Relaxed structures from a DFT study of interstitial H near the interface of SiO2 on Si(001)

They can include metastable forms and reference structures, such as a clean host or a free molecule. Learned potentials proposed many of the starting structures, and made any amorphous part.

A periodic cell (H7O86Si166, charge -1), relaxed in HSE06:
259
Lattice="12.1738 0 0 0 12.1738 0 -0.3008 0.1299 29.8115" pbc="T T T"
O 0.965 8.336 0.034
O 5.98 6.085 0.132
Si 9.366 11.269 0.138
O 3.827 1.389 0.248
Si 2.462 8.958 0.408
O 10.427 10.117 0.513
Si 2.276 0.931 0.563
Si 4.49 5.563 0.649
Si 5.308 1.93 0.711
Si 7.468 6.623 0.694
Si 11.724 7.691 0.657
Si 7.126 10.577 0.657
Si 11.909 3.92 0.765
Si 9.564 3.301 0.928
O 9.868 0.328 1.037
Si 2.33 10.988 1.697
Si 3.519 7.351 1.832
Si 6.12 0.09 1.946
Si 10.911 9.446 1.948
Si 1.12 2.441 1.969
Si 12.1 5.883 2.007
Si 7.208 8.597 1.952
Si 4.827 3.746 2.079
Si 8.415 4.98 2.065
Si 9.66 1.41 2.246
Si 0.521 10.428 3.181
Si 4.177 11.57 3.161
Si 2.923 3.153 3.326
Si 1.767 6.655 3.272
Si 5.324 8.02 3.252
Si 6.64 4.296 3.429
Si 10.248 5.57 3.409
Si 9.04 9.105 3.351
Si 7.803 0.701 3.458
Si 11.585 1.792 3.465
Si 3.542 1.231 4.572
Si 1.124 8.56 4.556
Si 4.749 9.814 4.641
Si 10.873 3.689 4.705
Si 2.362 4.929 4.731
Si 5.987 6.192 4.654
Si 8.437 10.972 4.687
Si 12.121 12.119 4.738
Si 7.198 2.495 4.806
Si 9.648 7.357 4.779
Si 1.774 0.622 6.027
Si 5.322 1.846 6.032
Si 4.195 5.542 6.048
Si 11.519 7.987 6.031
Si 2.925 9.169 5.983
Si 6.587 10.38 6.024
Si 9.059 3.087 6.089
Si 0.515 4.32 6.054
Si 7.793 6.75 6.071
Si 10.254 11.57 6.061
Si 5.973 0.033 7.387
Si 9.657 1.243 7.408
Si 1.131 2.467 7.373
Si 4.764 3.689 7.388
Si 8.419 4.916 7.42
Si 12.091 6.149 7.396
Si 3.556 7.366 7.384
Si 7.195 8.573 7.42
Si 10.871 9.77 7.429
Si 2.346 10.978 7.388
Si 7.807 0.653 8.74
Si 11.482 1.873 8.748
Si 2.941 3.094 8.742
Si 1.739 6.742 8.75
Si 6.587 4.284 8.76
Si 10.259 5.537 8.752
Si 5.375 7.95 8.771
Si 9.033 9.16 8.78
Si 0.519 10.41 8.767
Si 4.156 11.589 8.752
Si -0.09 0.07 10.123
Si 3.539 1.261 10.093
Si 7.209 2.472 10.118
Si 10.882 3.708 10.107
Si 2.353 4.914 10.109
Si 5.971 6.103 10.132
Si 9.621 7.318 10.138
Si 1.105 8.56 10.096
Si 4.766 9.778 10.112
Si 8.425 11.015 10.105
Si 5.359 1.868 11.449
Si 2.931 9.152 11.439
Si 6.591 10.409 11.449
Si 1.725 0.684 11.489
Si 9.043 3.114 11.459
Si 0.55 4.295 11.473
Si 4.147 5.512 11.513
Si 7.797 6.688 11.506
Si 11.46 7.936 11.462
Si 10.245 11.647 11.465
Si 5.973 0.062 12.808
Si 9.671 1.325 12.829
Si -0.058 6.111 12.816
Si 3.509 7.36 12.846
Si 7.165 8.564 12.774
Si 10.815 9.78 12.768
Si 2.309 10.976 12.759
Si 1.16 2.507 12.9
Si 4.756 3.659 12.854
Si 8.424 4.869 12.91
Si 7.801 0.761 14.133
Si 8.966 9.2 14.105
Si 0.486 10.334 14.088
Si 4.121 11.57 14.113
Si 11.474 1.957 14.236
Si 10.331 5.496 14.186
Si 1.72 6.712 14.244
Si 5.352 7.994 14.152
Si 2.999 3.058 14.316
Si 6.543 4.237 14.255
Si 9.701 7.394 15.4
Si 8.351 11.083 15.404
Si -0.114 12.181 15.391
Si 5.955 6.175 15.469
Si 4.748 9.803 15.533
Si 3.568 1.116 15.603
Si 2.413 4.932 15.65
Si 1.035 8.55 15.553
Si 7.109 2.399 15.707
Si 10.915 3.755 15.705
Si 7.93 6.577 16.625
Si 6.428 10.94 16.746
Si 10.273 11.436 16.68
Si 1.758 0.125 16.781
Si 2.808 9.371 16.817
Si 8.835 3.534 16.87
Si 11.235 8.421 16.865
Si 5.513 1.054 16.974
Si 4.272 5.594 16.98
Si 0.603 4.501 17.08
O 8.234 5.046 17.111
O 10.735 9.948 17.137
O 2.297 10.844 17.305
H 4.763 4.37 17.681
O 0.369 5.943 17.718
H 10.028 0.114 17.873
O 7.838 7.632 17.862
O 6.888 10.165 18.13
O 1.261 0.83 18.155
O 1.07 3.421 18.226
O 3.082 8.45 18.154
O 9.032 2.965 18.395
O 11.222 7.855 18.355
Si 4.145 7.308 18.623
O 10.579 4.995 18.657
Si 7.028 8.681 18.77
O 5.538 8.086 18.909
Si 1.584 2.137 19.035
Si 11.464 6.385 19.081
Si 4.604 1.338 19.197
O 3.2 2.188 19.253
Si 9.657 4.001 19.499
O 4.321 12.011 19.787
O 0.578 6.354 20.146
O 3.78 6.695 20.103
O 5.654 2.083 20.183
H 10.444 6.691 20.151
O 7.808 8.813 20.169
O 8.473 4.7 20.341
O 0.772 1.958 20.428
O 10.6 3.207 20.512
H 2.192 10.929 20.653
O 6.132 5.729 20.78
O 8.039 1.399 21.082
H 2.528 7.892 21.073
O 8.725 11.088 21.149
Si 3.523 11.367 21.065
O 10.646 0.732 21.199
Si 11.526 2.104 21.182
Si 4.755 6.338 21.364
Si 6.604 2.007 21.488
Si 7.358 4.928 21.459
Si 8.173 9.619 21.516
Si 0.68 6.896 21.643
Si 9.137 0.369 21.672
O 4.344 10.12 21.683
O 1.93 7.912 21.824
O 6.825 3.508 22.036
O 3.404 0.337 22.21
O 5.085 7.673 22.2
O 11.558 7.694 22.166
O 4.067 5.208 22.291
O 9.304 8.934 22.41
O 6.822 9.702 22.391
O 0.841 5.599 22.618
Si 5.302 9.218 22.602
O 5.903 1.104 22.652
O 11.793 2.599 22.7
O 7.85 5.806 22.733
Si 4.375 1.138 23.212
O 3.921 2.679 23.183
O 10.027 4.548 23.212
Si 10.488 8.214 23.209
O 9.038 0.488 23.289
Si 3.923 4.233 23.567
Si 11.047 3.471 23.835
Si 9.015 5.637 23.838
O 9.808 7.017 24.078
Si 1.117 5.272 24.154
O 5.013 9.399 24.196
O 2.527 4.526 24.306
O 11.252 9.193 24.26
O 11.307 0.212 24.497
Si 9.861 0.914 24.6
O 4.261 0.456 24.688
O 10.127 2.498 24.74
O -0.02 4.254 24.716
O 5.093 4.511 24.662
O 1.132 6.636 25.012
O 1.707 11.992 24.976
O 4.822 7.041 25.166
O 8.436 5.126 25.258
Si 5.449 8.497 25.469
O 7.072 8.501 25.645
Si 0.236 12.142 25.633
Si 3.102 12.273 25.759
O 9.074 0.45 25.912
Si 4.979 5.595 25.856
Si 11.185 9.375 25.864
O 9.604 9.416 26.18
O -0.224 10.74 26.337
Si 1.136 7.356 26.45
O 2.275 8.506 26.485
O 0.336 1.3 26.592
O 11.889 8.121 26.633
O 2.929 1.38 26.745
Si 7.792 5.077 26.728
O 6.317 5.725 26.738
Si 8.078 9.269 26.66
O 3.316 10.996 26.722
O 3.73 5.197 26.781
O 7.471 10.76 26.847
O 4.818 8.974 26.887
O 7.506 3.56 27.195
Si 3.319 9.472 27.246
Si 8.292 12.106 27.201
Si 1.58 1.918 27.47
O 1.776 3.537 27.633
O 1.427 6.193 27.562
O 7.289 1.051 27.772
Si 2.511 4.993 27.806
O 8.749 5.892 27.76
O 8.147 8.476 28.066
Si 7.303 2.531 28.415
O 9.327 11.747 28.389
Si 8.738 7.153 28.806
O 2.997 9.383 28.835
O 1.294 1.215 28.904
H -0.17 4.285 29.166
H 6.036 10.496 29.228
O 5.906 2.613 29.252
O 3.174 5.169 29.277
O 10.26 7.434 29.35
O 8.56 2.82 29.38

A periodic cell (H13O172Si332, charge +1), relaxed in HSE06:
517
Lattice="12.1738 12.1738 0 -12.1738 12.1738 0 -0.3008 0.1299 29.8115" pbc="T T T"
O 0.968 8.325 0.035
O 0.975 20.503 0.029
O 5.989 6.077 0.117
Si -2.802 11.258 0.139
Si 9.374 11.259 0.134
O 5.982 18.251 0.135
O 3.82 13.548 0.249
O -8.345 13.554 0.245
Si 2.46 8.952 0.427
Si 2.466 21.131 0.424
O -1.735 10.115 0.516
O -1.738 22.285 0.512
Si 4.5 5.559 0.645
Si -9.897 13.101 0.567
Si 2.269 13.093 0.572
Si -4.707 6.619 0.705
Si -0.448 7.68 0.659
Si -5.043 10.567 0.661
Si 7.132 10.57 0.655
Si -6.866 14.094 0.715
Si 5.298 14.086 0.723
Si 4.491 17.732 0.651
Si -4.697 18.792 0.681
Si -0.441 19.857 0.652
Si -0.26 3.911 0.766
Si -0.258 16.086 0.772
Si -2.606 3.294 0.928
Si -2.603 15.469 0.929
O -2.305 12.506 1.017
O 9.874 12.502 1.02
Si -9.842 10.985 1.706
Si 2.329 10.979 1.71
Si 3.528 7.341 1.836
Si 3.525 19.518 1.839
Si 7.218 8.589 1.946
Si -6.049 12.255 1.948
Si -1.254 21.61 1.946
Si 1.126 2.437 1.973
Si -0.067 5.873 2.01
Si -4.96 8.591 1.961
Si -1.257 9.436 1.95
Si 6.122 12.249 1.951
Si 1.124 14.607 1.976
Si -0.065 18.052 2.007
Si -3.753 4.972 2.068
Si -7.341 15.915 2.077
Si 4.826 15.911 2.08
Si -3.751 17.151 2.059
Si -2.509 13.574 2.24
Si 9.667 13.574 2.24
Si 5.336 8.01 3.249
Si 0.525 10.414 3.191
Si -7.99 11.563 3.164
Si 4.182 11.558 3.167
Si 0.527 22.591 3.186
Si 2.932 3.146 3.328
Si 1.776 6.642 3.275
Si -6.843 8.011 3.258
Si 2.928 15.317 3.333
Si 1.774 18.82 3.277
Si -3.125 21.267 3.348
Si -1.917 5.559 3.412
Si -3.125 9.094 3.354
Si -5.524 16.463 3.424
Si 6.645 16.458 3.427
Si -1.917 17.736 3.407
Si -0.583 1.781 3.465
Si -4.361 12.863 3.457
Si 7.812 12.863 3.455
Si -0.585 13.953 3.466
Si 1.137 8.547 4.561
Si -7.415 9.807 4.644
Si 4.761 9.801 4.642
Si -8.62 13.4 4.572
Si 3.553 13.396 4.575
Si 1.135 20.726 4.56
Si -1.289 3.678 4.707
Si 2.373 4.919 4.736
Si -6.176 6.181 4.655
Si 5.998 6.182 4.652
Si -3.724 10.962 4.688
Si 8.449 10.961 4.684
Si -0.043 12.109 4.742
Si -1.291 15.854 4.703
Si 2.372 17.094 4.736
Si -0.042 24.284 4.739
Si -2.512 7.346 4.782
Si -4.962 14.661 4.801
Si 7.21 14.657 4.803
Si -2.514 19.522 4.779
Si 4.209 5.533 6.05
Si -0.64 7.972 6.035
Si 2.94 9.156 5.985
Si -5.574 10.37 6.024
Si 6.601 10.368 6.022
Si -10.386 12.788 6.027
Si 1.787 12.785 6.029
Si -6.836 14.014 6.029
Si 5.337 14.009 6.032
Si -0.643 20.15 6.032
Si 2.938 21.335 5.987
Si -3.103 3.074 6.089
Si 0.529 4.307 6.058
Si -4.368 6.738 6.07
Si -1.906 11.557 6.063
Si 10.266 11.558 6.059
Si -3.102 15.251 6.088
Si 0.526 16.483 6.055
Si 4.208 17.707 6.051
Si -4.369 18.913 6.069
Si 1.149 2.457 7.377
Si -3.739 4.905 7.419
Si -0.065 6.136 7.402
Si 3.573 7.355 7.388
Si -4.964 8.561 7.417
Si 7.208 8.561 7.418
Si -1.286 9.757 7.431
Si -9.81 10.972 7.388
Si 2.365 10.967 7.388
Si -6.183 12.201 7.383
Si 5.991 12.196 7.386
Si -2.5 13.407 7.404
Si 9.673 13.404 7.406
Si 1.148 14.632 7.372
Si -7.392 15.854 7.388
Si 4.781 15.852 7.387
Si -3.74 17.08 7.419
Si -0.069 18.312 7.397
Si 3.573 19.532 7.387
Si -1.291 21.933 7.428
Si -0.677 1.86 8.748
Si -4.348 12.816 8.736
Si 7.826 12.813 8.739
Si -0.675 14.034 8.745
Si -9.212 15.257 8.745
Si 2.96 15.255 8.741
Si -1.898 5.523 8.753
Si 1.761 6.726 8.757
Si -6.78 7.943 8.774
Si 5.392 7.941 8.775
Si -3.127 9.145 8.777
Si 0.54 10.395 8.766
Si -7.996 11.582 8.751
Si 4.178 11.574 8.753
Si -5.57 16.449 8.761
Si 6.605 16.447 8.759
Si -1.9 17.7 8.751
Si 1.756 18.904 8.75
Si -3.129 21.321 8.777
Si 0.534 22.576 8.761
Si -1.273 3.695 10.108
Si 2.38 4.9 10.119
Si -2.533 7.306 10.136
Si 1.132 8.549 10.099
Si -7.382 9.775 10.114
Si 4.788 9.767 10.122
Si -3.736 11.001 10.098
Si 8.435 10.998 10.105
Si -12.249 12.231 10.121
Si -0.071 12.231 10.116
Si -8.608 13.426 10.095
Si 3.566 13.422 10.089
Si -4.94 14.636 10.113
Si 7.237 14.635 10.113
Si -1.274 15.87 10.103
Si 2.375 17.076 10.108
Si -6.185 18.268 10.134
Si 5.991 18.268 10.13
Si -2.536 19.481 10.135
Si 1.125 20.729 10.089
Si -1.913 11.629 11.449
Si -6.778 14.024 11.448
Si 5.395 14.023 11.441
Si -0.696 20.109 11.45
Si 2.952 21.322 11.431
Si -3.109 3.105 11.463
Si 0.571 4.279 11.471
Si 4.178 5.495 11.528
Si -4.356 6.677 11.505
Si -0.692 7.929 11.455
Si 2.957 9.134 11.451
Si -5.559 10.404 11.461
Si 6.611 10.398 11.467
Si 10.257 11.629 11.459
Si -10.427 12.842 11.479
Si 1.751 12.836 11.475
Si -3.109 15.28 11.46
Si 0.569 16.453 11.465
Si 4.172 17.672 11.513
Si -4.36 18.856 11.506
Si -0.031 6.105 12.804
Si 7.189 8.548 12.791
Si -4.984 8.551 12.775
Si -1.341 9.771 12.759
Si -9.839 10.967 12.757
Si 2.333 10.963 12.762
Si -6.173 12.231 12.829
Si 5.995 12.23 12.825
Si -2.494 13.474 12.811
Si 9.678 13.476 12.82
Si 4.81 15.815 12.841
Si -0.031 18.285 12.792
Si 3.538 19.532 12.834
Si -1.345 21.941 12.768
Si 1.187 2.488 12.889
Si -3.726 4.864 12.914
Si 3.544 7.344 12.865
Si 1.194 14.661 12.878
Si -7.36 15.811 12.858
Si -3.73 17.04 12.909
Si -6.798 7.984 14.15
Si -3.183 9.199 14.103
Si 8.986 9.2 14.123
Si 0.5 10.326 14.08
Si -8.033 11.559 14.119
Si 4.138 11.559 14.123
Si 0.501 22.506 14.075
Si -0.679 1.908 14.205
Si -1.816 5.513 14.178
Si 1.738 6.698 14.245
Si 5.389 7.969 14.183
Si -4.337 12.927 14.163
Si 7.824 12.929 14.159
Si -0.67 14.071 14.188
Si -1.822 17.701 14.161
Si 1.741 18.889 14.22
Si -9.125 15.19 14.286
Si 3.053 15.191 14.276
Si -5.581 16.393 14.29
Si 6.578 16.399 14.273
Si -2.453 7.407 15.418
Si -3.805 11.062 15.422
Si 8.366 11.075 15.432
Si -0.106 12.153 15.407
Si -2.459 19.571 15.438
Si -0.1 24.33 15.406
Si -6.192 6.17 15.473
Si 1.052 8.549 15.549
Si -7.4 9.787 15.529
Si 4.772 9.791 15.538
Si -6.18 18.318 15.515
Si 1.058 20.729 15.539
Si -1.254 3.715 15.63
Si 2.496 4.894 15.6
Si -8.585 13.276 15.617
Si 3.582 13.278 15.621
Si -1.232 15.899 15.586
Si 2.521 17.095 15.564
Si 7.14 14.569 15.747
Si -5.009 14.563 15.769
Si -4.228 6.599 16.635
Si -1.896 11.43 16.706
Si 10.283 11.441 16.71
Si -4.21 18.737 16.682
Si -9.337 9.358 16.804
Si 2.828 9.369 16.804
Si -5.734 10.925 16.757
Si 6.436 10.929 16.768
Si -10.401 12.273 16.796
Si 1.763 12.28 16.798
Si -3.291 3.562 16.878
Si 0.676 4.318 16.928
Si -0.923 8.46 16.87
Si -3.226 15.717 16.876
Si 0.693 16.531 16.861
Si -0.914 20.643 16.863
Si 4.295 5.57 17.016
Si -6.642 13.21 16.992
Si 5.521 13.221 16.997
Si 4.312 17.757 16.997
O -3.882 5.073 17.111
O -1.431 9.957 17.242
O -3.797 17.228 17.227
O -1.44 22.13 17.233
O -9.846 10.822 17.309
O 2.314 10.832 17.316
O 0.399 5.767 17.613
O 0.396 17.957 17.592
H -7.407 16.525 17.739
H 4.781 16.524 17.695
O -4.326 7.634 17.892
H -2.141 12.315 17.877
H 10.045 12.318 17.887
O -4.322 19.777 17.933
O 3.075 8.439 18.143
O 1.063 15.536 18.104
O 3.08 20.598 18.143
O 1.04 3.335 18.179
O 6.883 10.143 18.154
O -5.292 10.163 18.155
O -10.922 12.927 18.192
O 1.243 12.942 18.205
O -2.959 3.113 18.418
O -0.837 7.837 18.376
O -2.782 15.28 18.439
O -0.803 20.039 18.385
Si 4.134 7.31 18.64
Si 4.154 19.479 18.64
Si -0.476 6.345 18.838
Si -5.142 8.683 18.796
Si 7.023 8.671 18.81
Si -0.391 18.568 18.846
Si 1.567 2.079 19.039
O -1.811 5.467 18.989
O -6.628 8.077 18.954
O 5.535 8.064 18.957
Si 1.569 14.299 18.986
O -1.713 17.675 19.114
Si -7.588 13.497 19.193
Si 4.579 13.516 19.205
O -8.994 14.34 19.234
O 3.16 14.367 19.265
Si -2.588 16.428 19.538
Si -2.514 4.148 19.59
O -7.856 12.01 19.82
O 4.283 12.028 19.816
O 3.682 6.747 20.119
O 3.728 18.897 20.119
O 0.393 6.345 20.178
O -4.336 8.834 20.186
O 7.819 8.822 20.204
O -6.566 14.296 20.173
O 5.602 14.294 20.189
O 0.512 18.566 20.165
O 0.654 14.309 20.349
O -3.869 16.881 20.35
O 0.766 1.965 20.442
O -3.774 4.635 20.445
O -1.425 3.402 20.481
H -10.051 10.998 20.607
H 2.109 10.996 20.62
O -1.646 15.712 20.796
O 6.071 17.887 20.8
O -6.153 17.954 20.825
H 2.348 8.009 21.041
O -3.467 11.152 21.142
Si -8.72 11.386 21.068
Si 3.436 11.404 21.075
O -1.633 13.085 21.094
O 7.967 13.592 21.083
O -4.2 13.652 21.088
H 2.462 20.177 21.146
Si -0.654 2.191 21.181
O 8.733 11.115 21.185
O 10.57 13.044 21.151
Si -0.663 14.349 21.228
Si 4.632 6.39 21.396
Si 4.707 18.531 21.378
Si -4.911 4.908 21.53
Si -4.062 9.692 21.525
Si 8.106 9.674 21.547
Si -5.662 14.204 21.5
Si 6.53 14.182 21.508
Si -4.969 17.125 21.503
Si 0.52 6.959 21.659
O 1.688 8.068 21.735
O -7.976 10.1 21.704
O 4.203 10.14 21.722
Si -3.104 12.618 21.657
Si 9.099 12.601 21.675
H -1.881 16.202 21.658
Si 0.58 19.163 21.663
O 1.788 20.208 21.83
O -0.816 19.893 21.993
O -0.87 7.653 22.07
O -5.464 15.704 22.075
O 6.721 15.669 22.105
O -7.117 7.697 22.195
O 4.983 7.717 22.228
O -8.836 12.527 22.212
O 3.301 12.553 22.212
O 3.949 5.241 22.293
O -5.461 9.817 22.304
O 6.707 9.786 22.33
O 3.989 17.417 22.299
O -2.986 9.039 22.509
O -3.015 21.128 22.521
O 0.789 5.699 22.634
Si -6.943 9.251 22.597
Si 5.21 9.269 22.62
O 5.825 13.243 22.633
O -6.334 13.274 22.643
O 0.714 17.876 22.641
O -0.413 2.659 22.71
O -0.386 14.795 22.745
O -4.348 17.968 22.736
O -4.421 5.809 22.782
O -2.178 16.641 23.132
O -2.218 4.576 23.209
Si -1.806 8.233 23.232
Si -7.863 13.321 23.217
Si 4.307 13.32 23.213
O -8.301 14.868 23.162
O 3.878 14.869 23.17
Si -1.762 20.398 23.189
O -3.119 12.75 23.265
O 9.022 12.722 23.287
Si 3.845 4.243 23.563
Si 3.867 16.418 23.563
Si -1.18 3.518 23.847
Si -3.181 17.775 23.828
Si -3.239 5.64 23.872
Si -1.136 15.636 23.923
O -2.332 19.117 24.023
O -2.474 7.039 24.099
Si 1.068 5.325 24.169
O -0.922 9.145 24.242
O -7.176 9.414 24.196
O 4.977 9.434 24.218
O 2.433 16.687 24.246
Si 1.073 17.514 24.168
O -0.902 21.305 24.214
O 2.444 4.515 24.294
O -0.872 12.409 24.487
O 11.296 12.427 24.478
Si -2.325 13.084 24.623
Si 9.847 13.121 24.609
O -7.135 16.714 24.619
O -0.097 4.34 24.719
O -7.944 12.642 24.688
O 4.221 12.638 24.684
O -0.093 16.521 24.745
O 5.023 16.701 24.659
O -2.073 2.533 24.757
O -2.055 14.676 24.806
O 1.141 6.684 25.018
O -10.483 11.997 24.975
O 1.689 11.986 24.987
O 1.148 18.859 25.024
O 4.79 7.062 25.165
O -3.692 17.226 25.241
O 4.797 19.227 25.159
O -3.788 5.106 25.284
Si -6.743 8.505 25.47
Si 5.423 8.514 25.48
O -5.121 8.495 25.635
O 7.048 8.502 25.627
Si 0.221 12.141 25.641
Si -11.957 12.158 25.621
Si 4.96 5.607 25.835
Si -9.095 12.28 25.771
Si 3.081 12.278 25.776
Si -1.003 21.541 25.826
Si -1.007 9.359 25.854
O -3.131 12.591 25.897
O 9.071 12.631 25.913
Si 4.936 17.784 25.86
O -2.594 9.408 26.133
O -2.595 21.571 26.08
O -0.26 10.737 26.313
O -0.257 22.914 26.285
Si 1.133 7.377 26.473
O 2.26 8.535 26.508
Si 1.122 19.553 26.485
O 2.256 20.699 26.524
O 0.32 1.301 26.596
O -0.301 8.123 26.64
Si 8.072 9.267 26.632
O 0.313 13.476 26.595
O -0.312 20.302 26.622
Si -4.109 9.255 26.654
O -8.869 11.006 26.73
O 3.311 11.011 26.741
O -9.264 13.565 26.744
O 2.902 13.569 26.744
Si -4.376 17.23 26.719
O -5.838 17.894 26.657
O 6.269 17.891 26.747
Si -4.429 5.066 26.759
O 3.73 5.192 26.773
O -4.72 10.745 26.847
O 7.474 10.758 26.825
O 3.664 17.393 26.754
O -7.366 8.984 26.887
O 4.81 8.984 26.903
Si -3.897 12.085 27.211
Si 8.293 12.101 27.203
O -4.678 15.724 27.192
O 7.46 15.722 27.209
Si -8.857 9.487 27.272
Si 3.314 9.488 27.274
Si -10.61 14.097 27.479
Si 1.558 14.095 27.486
O 1.764 3.544 27.628
O 1.431 6.198 27.56
O 1.744 15.716 27.636
O 1.384 18.369 27.575
O -3.421 18.067 27.723
Si 2.511 4.992 27.808
O -3.46 5.88 27.773
O -4.882 13.221 27.771
O 7.29 13.212 27.783
Si 2.479 17.173 27.818
O -3.994 20.646 28.03
O -4.016 8.464 28.054
O -2.847 11.724 28.38
O 9.333 11.722 28.378
Si -4.87 14.698 28.424
Si 7.291 14.69 28.432
Si -3.44 7.146 28.817
Si -3.423 19.323 28.789
O -9.161 9.397 28.858
O 3 9.394 28.858
O -10.886 13.39 28.909
O 1.281 13.38 28.91
H -0.163 4.278 29.168
H -6.129 10.482 29.231
H 6.046 10.487 29.223
H -0.166 16.448 29.172
O 3.183 5.167 29.271
O -1.913 7.421 29.349
O -6.265 14.778 29.255
O 5.897 14.766 29.265
O 3.171 17.349 29.271
O -1.902 19.595 29.337
O -3.606 15 29.371
O 8.557 14.994 29.379
